First-principles data

Q: What does PBE give for rhombohedral TaRu11 in R32?
A: The DOS near EF (about ±0.4 eV) is 0.953 states/eV per atom.

Task: estimate the PBE result for monoclinic Si6C5Ge in Cm.
Answer: DOS near EF (about ±0.4 eV) 0.084 states/eV per atom

Task: estimate the PBE result for cubic tin(IV) selenide in Fd-3m (at the lattice parameters of SnS2) (remark: doubtful).
Answer: DOS near EF (about ±0.4 eV) 0.181 states/eV per atom

Task: estimate the PBE result for monoclinic TaHfC2 in C2/m (remark: doubtful).
Answer: DOS near EF (about ±0.4 eV) 0.276 states/eV per atom